Simulation summary

Q: What does r2SCAN+rVV10 give for the etch step (*Si)GeCl3 + Cl2(g) → *SiCl + GeCl4(g) (Cl2 breaking the last Ge-Si back bond; once the site has reacted with 2 Cl2) on Si$_{0.5}$Ge$_{0.5}$(100)-(2×1) slab with every dimer atom bonded to a single Cl (Ge site, starting bonds (Å): Cl 2.17, Cl 2.17, Cl 2.17, Si 2.52, cell 1.22 nm²) (remark: includes the strain of a crowded layer; one random arrangement of the alloy)?
A: The ZPE(separated products) − ZPE(separated reactants) is 0.02 eV.